Computed values

Calculations on orthorhombic InSb (Cmcm, orthorhombic) (+3.6% biaxial strain in the (010) plane, other dimensions held) with SevenNet-0 (machine-learned potential) (remark: doubtful) yield a strain energy per atom of 16.57 meV atom⁻¹ and a half-trace of the in-plane stress tensor (compression negative) of 2.241 GPa.
With PET-MAD-S 1.6 (machine-learned potential), we obtain for BaNiPF (P4/nmm) (-0.8% biaxial strain in the (001) plane) a strain energy per atom of 0.794 meV atom⁻¹ and a half-trace of the in-plane stress tensor (compression negative) of -0.856 GPa.
Calculations on tetragonal Cu<sub>2</sub>GaBS<sub>4</sub> (I-4, tetragonal) (+4.5% uniaxial strain along [100]) with DFT (PBEsol) yield a strain energy per atom of 8.776 meV atom⁻¹ and a uniaxial tensile stress (negative in compression) of 4.023 GPa.
Calculations on calcium ferrite-type SrIn<sub>2</sub>O<sub>4</sub> (+2.4% uniaxial strain along [001]) with r2SCAN+rVV10 yield a strain energy per atom of 4.373 meV atom⁻¹ and a uniaxial tensile stress (negative in compression) of 4.492 GPa.
Calculations on GaAl3As3Sb (P3m1) (+2.4% biaxial strain in the (0001) plane) with GFN1-xTB (tight binding) yield a strain energy per atom of 10.17 meV atom⁻¹ and a half-trace of the in-plane stress tensor (compression negative) of 2.818 GPa.
Calculations on α-GeTe (+1% biaxial strain in the (0001) plane, other dimensions held) with mBEEF yield a strain energy per atom of 2.800 meV atom⁻¹ and a half-trace of the in-plane stress tensor (compression negative) of 1.206 GPa.
With LAK, we obtain for Ga3AlPAs3 (Amm2) (+0.75% biaxial strain in the (001) plane) a strain energy per atom of 1.245 meV atom⁻¹ and a half-trace of the in-plane stress tensor (compression negative) of 0.997 GPa.
Calculations on rutile-type IrO<sub>2</sub> (+2% uniaxial strain along [100], other dimensions held) with PET-OMAD-S (machine-learned potential) yield a strain energy per atom of 4.133 meV atom⁻¹ and a uniaxial tensile stress (negative in compression) of 6.240 GPa.